HSEsol run on Sc2ZnAl (space group P4/mmm) finished: elastic constant C13 = 69.99 GPa, elastic constant C33 = 118.7 GPa, elastic constant C44 = 96.90 GPa, Poisson's ratio (Hill average) = 0.227, longitudinal speed of sound in a polycrystal = 6.281 km/s, transverse speed of sound in a polycrystal = 3.732 km/s
DFT (PBEsol) run on EuMoCoP₂ (space group I4̄m2) finished: elastic constant C13 = 65.66 GPa, elastic constant C33 = 79.47 GPa, elastic constant C44 = 71.87 GPa, largest spin moment on one atom = 6.695 μB, Poisson's ratio (Hill average) = 0.234, longitudinal speed of sound in a polycrystal = 4.695 km/s
r2SCAN meta-GGA run on YSc₂Al₃N₆ (space group P3m1) finished: elastic constant C13 = 87.26 GPa, elastic constant C33 = 528.7 GPa, elastic constant C44 = 151.3 GPa, Poisson's ratio (Hill average) = 0.228, longitudinal speed of sound in a polycrystal = 9.564 km/s, transverse speed of sound in a polycrystal = 5.678 km/s
DFT (PBEsol) run on ZrAlZn (space group I4mm) finished: elastic constant C13 = 83.58 GPa, elastic constant C33 = 137.7 GPa, elastic constant C44 = 84.93 GPa, Poisson's ratio (Hill average) = 0.338, longitudinal speed of sound in a polycrystal = 5.099 km/s, transverse speed of sound in a polycrystal = 2.524 km/s
DFT (PBEsol) run on Ta₅Fe (space group P4/mmm) finished: elastic constant C13 = 167.2 GPa, elastic constant C33 = 296.8 GPa, elastic constant C44 = 73.65 GPa, largest spin moment on one atom = 0.816 μB, Poisson's ratio (Hill average) = 0.355, longitudinal speed of sound in a polycrystal = 4.363 km/s
DFT (PBEsol) run on RbNa₂YCl₆ (space group R3) finished: elastic constant C13 = 11.53 GPa, elastic constant C33 = 24.59 GPa, elastic constant C44 = 7.57 GPa, Poisson's ratio (Hill average) = 0.327, longitudinal speed of sound in a polycrystal = 3.182 km/s, transverse speed of sound in a polycrystal = 1.614 km/s
DFT (PBEsol) run on Cd₄ZnS₅ (space group I4̄m2) finished: elastic constant C13 = 57.09 GPa, elastic constant C33 = 81.68 GPa, elastic constant C44 = 28.45 GPa, Poisson's ratio (Hill average) = 0.360, longitudinal speed of sound in a polycrystal = 4.365 km/s, transverse speed of sound in a polycrystal = 2.042 km/s
vdW-DF3-opt1 run on Ba₂ScAgO₄ (space group P4/mmm) finished: elastic constant C13 = 45.79 GPa, elastic constant C33 = 199.3 GPa, elastic constant C44 = 13.78 GPa, Poisson's ratio (Hill average) = 0.333
DFT (PBEsol) run on La₃Se₂SF₃ (space group R32) finished: elastic constant C13 = 35.59 GPa, elastic constant C33 = 143.7 GPa, elastic constant C44 = 37.51 GPa, Poisson's ratio (Hill average) = 0.294, longitudinal speed of sound in a polycrystal = 4.935 km/s, transverse speed of sound in a polycrystal = 2.667 km/s
DFT (PBEsol) run on MnNi₃Ga₂ (space group P3̄m1) finished: elastic constant C13 = 97.43 GPa, elastic constant C33 = 332.1 GPa, elastic constant C44 = 47.47 GPa, largest spin moment on one atom = 3.271 μB, Poisson's ratio (Hill average) = 0.368, longitudinal speed of sound in a polycrystal = 5.301 km/s
DFT (PBEsol) run on MnWF6 (space group R-3) finished: elastic constant C13 = 9.08 GPa, elastic constant C33 = 37.61 GPa, elastic constant C44 = 15.10 GPa, largest spin moment on one atom = 4.266 μB, Poisson's ratio (Hill average) = 0.024, longitudinal speed of sound in a polycrystal = 2.174 km/s
DFT (PBEsol) run on MgMn2Au3 (space group P4/mmm) (remark: not the ground state) finished: elastic constant C13 = 109.2 GPa, elastic constant C33 = 135.2 GPa, elastic constant C44 = 70.99 GPa, largest spin moment on one atom = 3.922 μB, Poisson's ratio (Hill average) = 0.362
DFT (PBEsol) run on CuAuTe₂ (space group P3m1) finished: elastic constant C13 = 59.23 GPa, elastic constant C33 = 117.0 GPa, elastic constant C44 = 12.27 GPa, Drude plasma energy (mean over directions) = 4.760 eV, Drude plasma energy (in the basal plane) = 4.991 eV, Drude plasma energy (along c) = 4.262 eV
DFT (PBEsol) run on aluminum monoxycarbide (space group P4̄m2) finished: elastic constant C13 = 123.5 GPa, elastic constant C33 = 161.6 GPa, elastic constant C44 = 133.0 GPa, Poisson's ratio (Hill average) = 0.253, longitudinal speed of sound in a polycrystal = 9.549 km/s, transverse speed of sound in a polycrystal = 5.488 km/s
DFT (PBEsol) run on Cu₂CdSiS₄ (space group I4̄2m) finished: elastic constant C13 = 70.78 GPa, elastic constant C33 = 104.0 GPa, elastic constant C44 = 40.94 GPa, Poisson's ratio (Hill average) = 0.339, longitudinal speed of sound in a polycrystal = 5.363 km/s, transverse speed of sound in a polycrystal = 2.647 km/s
DFT (PBEsol) run on YAlN₂ (space group P3m1) finished: elastic constant C13 = 113.5 GPa, elastic constant C33 = 205.5 GPa, elastic constant C44 = 35.02 GPa, Poisson's ratio (Hill average) = 0.360, longitudinal speed of sound in a polycrystal = 6.788 km/s, transverse speed of sound in a polycrystal = 3.179 km/s
DFT (PBEsol) run on Nb₂VRh (space group P4/mmm) finished: elastic constant C13 = 169.0 GPa, elastic constant C33 = 319.7 GPa, elastic constant C44 = 46.01 GPa, Poisson's ratio (Hill average) = 0.393, longitudinal speed of sound in a polycrystal = 5.567 km/s, transverse speed of sound in a polycrystal = 2.336 km/s
HSE06 hybrid DFT run on Hf₄PtCo (space group P4/mmm) finished: elastic constant C13 = 99.27 GPa, elastic constant C33 = 192.4 GPa, elastic constant C44 = 79.69 GPa, largest spin moment on one atom = 1.760 μB, Poisson's ratio (Hill average) = 0.276, longitudinal speed of sound in a polycrystal = 4.047 km/s
DFT (PBEsol) run on Sc2SbSe (space group P4/mmm) finished: elastic constant C13 = 23.90 GPa, elastic constant C33 = 195.2 GPa, elastic constant C44 = 30.40 GPa, Poisson's ratio (Hill average) = 0.260, longitudinal speed of sound in a polycrystal = 5.061 km/s, transverse speed of sound in a polycrystal = 2.882 km/s
DFT (PBEsol) run on CuGaSiSe₄ (space group I4̄) finished: elastic constant C13 = 37.50 GPa, elastic constant C33 = 67.08 GPa, elastic constant C44 = 38.67 GPa, Poisson's ratio (Hill average) = 0.254, longitudinal speed of sound in a polycrystal = 3.962 km/s, transverse speed of sound in a polycrystal = 2.275 km/s
DFT (PBEsol) run on BaAl₂ZrO₆ (space group P3̄m1) finished: elastic constant C13 = 135.6 GPa, elastic constant C33 = 326.9 GPa, elastic constant C44 = 82.73 GPa, Poisson's ratio (Hill average) = 0.343, longitudinal speed of sound in a polycrystal = 6.629 km/s, transverse speed of sound in a polycrystal = 3.243 km/s
DFT (PBEsol) run on SrPtWO₆ (space group P312) finished: elastic constant C13 = 68.84 GPa, elastic constant C33 = 100.4 GPa, elastic constant C44 = 38.81 GPa, Poisson's ratio (Hill average) = 0.329, longitudinal speed of sound in a polycrystal = 4.526 km/s, transverse speed of sound in a polycrystal = 2.284 km/s
DFT (PBEsol) run on KAlSbH (space group R3m) finished: elastic constant C13 = 9.64 GPa, elastic constant C33 = 42.06 GPa, elastic constant C44 = 10.58 GPa, Poisson's ratio (Hill average) = 0.257, longitudinal speed of sound in a polycrystal = 3.998 km/s, transverse speed of sound in a polycrystal = 2.287 km/s
DFT (PBEsol) run on In₂GaAl₂N₅ (space group R3m) finished: elastic constant C13 = 89.24 GPa, elastic constant C33 = 355.9 GPa, elastic constant C44 = 64.46 GPa, Poisson's ratio (Hill average) = 0.295, Vickers hardness (empirical estimate) = 11.90 GPa, longitudinal speed of sound in a polycrystal = 6.963 km/s
r2SCAN meta-GGA run on hcp Sr (space group P63/mmc) finished: elastic constant C13 = 3.92 GPa, elastic constant C33 = 30.04 GPa, elastic constant C44 = 5.68 GPa, Poisson's ratio (Hill average) = 0.263, longitudinal speed of sound in a polycrystal = 2.876 km/s, transverse speed of sound in a polycrystal = 1.632 km/s; vs experiment: Sr (Fm-3m): Poisson's ratio 0.284; Sr (fcc, Fm-3m): transverse speed of sound 1530 m/s (298 K); Sr (α (Cu type, fcc), Fm-3m): longitudinal speed of sound 2780 m/s
DFT (PBEsol) run on RbTlO (space group R3m) finished: elastic constant C13 = 13.69 GPa, elastic constant C33 = 53.38 GPa, elastic constant C44 = 11.55 GPa, Poisson's ratio (Hill average) = 0.288, longitudinal speed of sound in a polycrystal = 2.549 km/s, transverse speed of sound in a polycrystal = 1.391 km/s
DFT (PBEsol) run on K₂HfH₆ (space group P6̄2m) finished: elastic constant C13 = 12.26 GPa, elastic constant C33 = 123.4 GPa, elastic constant C44 = 18.90 GPa, Poisson's ratio (Hill average) = 0.238, longitudinal speed of sound in a polycrystal = 4.285 km/s, transverse speed of sound in a polycrystal = 2.511 km/s
DFT (PBEsol) run on CoNiCd₂ (space group P4/mmm) finished: elastic constant C13 = 129.9 GPa, elastic constant C33 = 167.3 GPa, elastic constant C44 = 100.7 GPa, Poisson's ratio (Hill average) = 0.330, longitudinal speed of sound in a polycrystal = 4.655 km/s, transverse speed of sound in a polycrystal = 2.344 km/s
DFT (PBEsol) run on PdInO₂ (space group R3̄m) finished: elastic constant C13 = 111.8 GPa, elastic constant C33 = 409.9 GPa, elastic constant C44 = 26.76 GPa, Drude plasma energy (mean over directions) = 3.390 eV, Drude plasma energy (in the basal plane) = 4.107 eV, Drude plasma energy (along c) = 0.867 eV
DFT (PBEsol) run on LiNbO3-type magnesium titanate finished: elastic constant C13 = 97.77 GPa, elastic constant C33 = 265.2 GPa, elastic constant C44 = 73.32 GPa, Poisson's ratio (Hill average) = 0.289, longitudinal speed of sound in a polycrystal = 8.487 km/s, transverse speed of sound in a polycrystal = 4.626 km/s; vs experiment: MgTiO3 (ilmenite structure, R-3): longitudinal speed of sound 8.38 km/s (polycrystal), transverse speed of sound 4.49 km/s (polycrystal)
DFT (PBEsol) run on CsRbLa2O4 (space group P-6m2) finished: elastic constant C13 = 32.25 GPa, elastic constant C33 = 105.6 GPa, elastic constant C44 = 17.32 GPa, Poisson's ratio (Hill average) = 0.305, longitudinal speed of sound in a polycrystal = 4.414 km/s, transverse speed of sound in a polycrystal = 2.336 km/s
DFT (PBEsol) run on LiCuSc₂Se₄ (space group I4̄2m) finished: elastic constant C13 = 41.57 GPa, elastic constant C33 = 52.48 GPa, elastic constant C44 = 10.86 GPa, Poisson's ratio (Hill average) = 0.409, longitudinal speed of sound in a polycrystal = 3.815 km/s, transverse speed of sound in a polycrystal = 1.494 km/s